Simulation summary

TmAuGe (P63mc, #186), holes / r2SCAN + SOC (remark: The undoped crystal's own electrons and holes change the coefficient by 10 μV/K or more up to 10²⁰ per cm³ at 300 K, up to 10²⁰ at 600 K and up to 10²⁰ at 900 K, and the second set's often at heavier doping and lower temperature too. Those values, of which some even have their sign reversed, hang on the overlap, and on giving electrons and holes the same relaxation time. r2SCAN can close a real gap) / thermoelectric power (TEP) at 600 K with doping of 1e+18 per cubic centimetre -38 μV/K / thermoelectric power (TEP) at 600 K with doping of 1e+19 per cubic centimetre -37 μV/K / thermoelectric power (TEP) at 600 K with doping of 1e+20 per cubic centimetre -19 μV/K / thermoelectric power (TEP) at 600 K with doping of 1e+21 per cubic centimetre 35 μV/K
La3AsS6 (Cmc21, #36) / r2SCAN+rVV10 and r2SCAN / elastic stiffness constant C44 15.5 GPa / elastic stiffness constant C55 10.9 GPa / elastic stiffness constant C66 21.7 GPa
CsWCl6 (cesium hexachlorotungstate(V)) (C2/c, #15) / r2SCAN+U+rVV10 and HSE06 / highest infrared-active longitudinal optical mode frequency 358 cm⁻¹
TlBiP2S6 (P21, #4) / r²SCAN / largest component of the Pockels tensor 23.1 pm/V / (n³r)_max 394 pm/V / maximum electro-optic figure of merit n³r/ε (ε along the field) 20.0 pm/V
KYSiS4 (P21), at 600 K / r²SCAN / lattice thermal conductivity κL 0.67 W/m·K / isotopically pure lattice thermal conductivity 0.67 W/m·K / lattice thermal conductivity at a crystallite size of 100 nm 0.61 W/m·K / phonon thermal diffusivity Dph 0.42 mm²/s / constant-volume heat capacity 1.61 MJ/(m³ K) / anharmonic phonon line width in % of frequency (heat-capacity-weighted average) 6.6
CsMgSb (P4/nmm, #129) / r2SCAN+rVV10 / phonon cut-off frequency ν_max 266 cm⁻¹ / highest Γ-point LO phonon wavenumber 264 cm⁻¹ / phonon band center 120 cm⁻¹ / Debye temperature ΘD based on the mean phonon frequency ⟨ω⟩ 229 K / largest phonon DOS gap 55 cm⁻¹ / ZPE 22.2 meV/atom
Ag2MgTiSe4 (I-4, #82) / r2SCAN + SOC (remark: The undoped crystal's own electrons and holes change the coefficient by 10 μV/K or more up to 10¹⁸ per cm³ at 900 K, and the second set's often at heavier doping and lower temperature too. Those values hang on the gap, and on giving electrons and holes the same relaxation time. r2SCAN usually makes a gap too narrow. HSE06 gives these bands a gap of 2.02 eV) / intrinsic carrier density at 600 K 8e+14 per cm³ / intrinsic carrier density at 900 K 1.3e+17 per cm³
α-magnesium hydride, at T = 600 K / r²SCAN / lattice thermal conductivity κL 15 W/m·K / isotopically pure lattice thermal conductivity 16 W/m·K / lattice thermal conductivity at a crystallite size of 100 nm 12 W/m·K / phonon thermal diffusivity Dph 5.0 mm²/s / constant-volume heat capacity 3.04 MJ/(m³ K) / anharmonic phonon line width in % of frequency (heat-capacity-weighted average) 4.4